First-principles data

MACE-MPA-0 (machine-learned potential) predicts that Mn$_3$Ir in I4/mmm, #139 (+2.4% (001) biaxial strain, out-of-plane dimension fixed) has an E(ε) − E(0) of 10.88 meV per atom and a mean in-plane stress σ$_∥$ (positive = tensile) of 5.302 GPa. TM predicts that Ca$_2$WInO$_6$ in Fm$\bar{3}$m, #225 (at a pressure of 8 GPa) (remark: doubtful: the average over energy may be far from the value at the Fermi level itself, and can even change the other way) has a density of states within about 0.2 eV of the Fermi energy of 0.703 states/eV per atom. MACE-MPA-0 (machine-learned potential) predicts that Ti$_2$CoPt$_2$CuAl$_2$ in P$\bar{4}$m2, #115 (remark: not the ground state) has a mean atomic volume of 14.2 Å^3/atom. PBEsol predicts that ScAl$_3$N$_4$ in R3m, #160 (-0.75% (11$\bar{2}$0) biaxial strain) (remark: doubtful) has an effective mass of electrons of 0.99 m_0. LDA gives PbSeS in P4/mbm, #127 (remark: doubtful: it includes the strain energy of another functional's geometry) an E$_f$ of -0.34 eV/atom. BEEF-vdW predicts that Cu$_5$AuAg$_2$In$_6$Sn$_2$ in Fmm2, #42 (+2.4% (010) biaxial strain) has a density of states within about 0.4 eV of the Fermi energy of 0.320 states/eV per atom. PBEsol gives Zn2HgBeTe4 in R3m, no. 160 (remark: without LO-TO splitting) a highest Γ-point phonon frequency of 460 cm⁻¹. PBEsol gives Ir$_5$Al in P4/mmm, #123 a frequency of the lowest Γ-point optical mode (negative values denote imaginary frequencies) of 76.08 cm⁻¹. r2SCAN+rVV10 predicts that Pt$_4$Cu$_3$Al in I4/mmm, #139 (remark: doubtful: it includes the strain energy of another functional's geometry) has an E$_f$ of -0.48 eV/atom. r2SCAN predicts that a two-dimensional (2D) nanosheet of ZrSe$_3$ (both in-plane lattice constants changed by +4.8%) has an E$_{vac}$ − E$_{VBM}$ of 5.77 eV. HSE06 gives LiNiI$_4$ in P2/m, #10 a calculated E$_g$ of 0.00 eV. HSE06 predicts that Li$_7$Cu in Cmmm, #65 (constrained to the Ag$_7$Cu lattice) has a density of states within about 0.2 eV of the Fermi energy of 0.364 states/eV per atom. MACE-MPA-0 (machine-learned potential) predicts that CdPd2Zn in Fm-3m has an elastic constant C$_{11}$ of 110.4 GPa, an elastic constant C$_{12}$ of 113.3 GPa and an elastic constant C$_{44}$ of 49.95 GPa. r2SCAN+rVV10 predicts that HfCuPb in P63/mmc (remark: doubtful) has a density of states within about 0.2 eV of the Fermi energy of 0.332 states/eV per atom. PET-OMAD-S (machine-learned potential) predicts that Ta$_2$MoSi$_5$C$_8$ in R3m, #160 has an E$_f$ of 0.05 eV/atom. rVV10 predicts that SnBrI in Pnma, #62 has a K$_0$ of 17 GPa. HSE06+D3 gives CCl3F3Si in C2/m (at 3 GPa) a maximum distance from F to its first-shell neighbors of 1.353 Å and a volumetric strain of -19.59 %. PBEsol predicts that Ge$_5$Si$_4$C$_3$ in Pm, #6 (under +1.8% shear between [001] and [010]) has a density of states within about 0.4 eV of the Fermi energy of 0.113 states/eV per atom, an E(ε) − E(0) of 1.056 meV per atom and a shear stress of 1.157 GPa. PBEsol gives CdInSbSe in R3m, #160 a lattice parameter a of 4.486 Å, a c lattice constant of 21.73 Å, a volumetric mass density of 5.629 g/cm³ and a mean distance to the closest neighbouring atom of 2.697 Å. LDA gives GaCoF$_6$ in R$\bar{3}$, #148 (at a pressure of 7.5 GPa) a net magnetization of 0.50 μ_B/atom. r2SCAN gives Sr4Hf4O11 in Amm2 (remark: doubtful: two programs disagree under PBEsol) an E$_f$ of -3.56 eV/atom. r2SCAN predicts that HfOS in P213 (-3% uniaxial strain along [001]) has a calculated E$_g$ of 3.13 eV. LDA predicts that Zr$_3$TaC$_2$ in C2/m, #12 (remark: doubtful: it includes the strain energy of another functional's geometry) has an E$_f$ of -0.62 eV/atom. MACE-MPA-0 (machine-learned potential) gives Hf4FeCu3 in Pmmm an E$_f$ of -0.17 eV/atom.